First-principles data

Q: What does r2SCAN shifted to the HSE06 gap give for monoclinic Mg2SnTa2O8 (C2/c)?
A: The refractive index in the long-wavelength limit is 2.10, the ion-clamped dielectric constant is 4.43, the real refractive index (589 nm) is 2.17, the long-wavelength birefringence is 0.090, the optical birefringence at 589 nm is 0.101 and the Abbe's number is 22.

Q: What does DFT-HSE06 give for Cs2Rb3KCl6 (C2/m)?
A: The calculated bandgap is 6.30 eV.

Q: What does DFT-r2SCAN give for Hf2Zr3Ga3 (P63/mcm)?
A: The per-atom electron population of the occupied Ga(4p) states is 2.5 and the band center ε_4p − EF of occupied Ga states is -1.88 eV.

Task: estimate the DFT-r2SCAN result for trigonal YbAl2Ge2 (P-3m1).
Answer: g(EF) 0.36 per eV per atom

Task: estimate the r2SCAN+rVV10 shifted to the HSE06 gap result for rhombohedral K4ZnP2 (R-3m).
Answer: refractive index at 589 nm (E ⊥ c) 2.25 and refractive index nc at 589 nm 3.00

Q: What does DFT-r2SCAN give for Ag2Au3In2 (C2/m)?
A: The Vzz(Ag) is -2.67 ×10²¹ V/m², the electric field gradient asymmetry η at the silver nucleus is 0.49, the Vzz(In) is 3.23 ×10²¹ V/m², the electric field gradient asymmetry η at the indium nucleus is 0.13, the In quadrupolar coupling magnitude is 60.2 MHz and the max. NQR freq. (In) is 10.0 MHz.

Q: What does DFT-r2SCAN give for orthorhombic Ca6InAl2 (Immm)?
A: The plasma frequency ωp is 2.27 eV, the √⟨v_F²⟩ is 3.20 ×10⁵ m/s, the λ × ρ0 is 34.2 ×10⁻¹⁶ Ω m², the ωp,min is 1.42 eV, the maximum plasma frequency is 2.60 eV and the product of resistivity and electron mean free path along the most favourable axis is 24.7 ×10⁻¹⁶ Ω m².

Task: estimate the DFT-r2SCAN result for monoclinic Ba8PtAu2Zn (P2/m).
Answer: total magnetic moment per atom 0.02 μ_B/atom

Task: estimate the DFT-r2SCAN result for hexagonal CrTa3S6 (P6322).
Answer: g(EF) 0.17 per eV per atom

Task: estimate the DFT-r2SCAN result for orthorhombic HfNiRuZn (Pmmm).
Answer: C_abs/V of a small sphere in water (400–700 nm) 12 μm²/μm³ and C_abs/V of a small sphere in water (700–1350 nm) 3.5 μm²/μm³

Task: estimate the r2SCAN+rVV10 result for orthorhombic Cu2CdSnTe2Se2 (Fmm2).
Answer: stiffness matrix element C11 91.0 GPa, stiffness matrix element C12 30.1 GPa, stiffness matrix element C13 48.7 GPa, stiffness matrix element C22 92.6 GPa, stiffness matrix element C23 47.4 GPa and stiffness matrix element C33 73.4 GPa

Task: estimate the r2SCAN+U result for monoclinic CaCu2F6 (C2/m).
Answer: nearest-neighbour Cu–F distance 1.88 Å and nearest-neighbour Ca–F distance 2.26 Å

Task: estimate the DFT-r2SCAN result for Sc2ZrGa (P4/mmm).
Answer: C_abs/V of a small sphere in water (400–700 nm) 16 μm²/μm³ and C_abs/V of a small sphere in water (700–1350 nm) 5.4 μm²/μm³

Q: What does r2SCAN+rVV10 give for trigonal TbAl3Cl12 (P3112)?
A: The K/μ is 2.79, the vl is 2.31 km s⁻¹, the shear sound velocity is 1.14 km s⁻¹, the mean acoustic wave velocity is 1.28 km s⁻¹, the T_Debye is 123 K and the κ_min is 0.27 W/m·K.

Task: estimate the r2SCAN+U result for cubic SrCu3O4 (Pm-3n).
Answer: energy above hull (E_hull) 68 meV atom⁻¹ and ρ_calc 6.20 g/cm³

Q: What does DFT-r2SCAN give for tetragonal Ta2Sn (I4/mmm)?
A: The C_abs/V of a small sphere in water (400–700 nm) is 11 μm²/μm³ and the C_abs/V of a small sphere in water (700–1350 nm) is 4.4 μm²/μm³.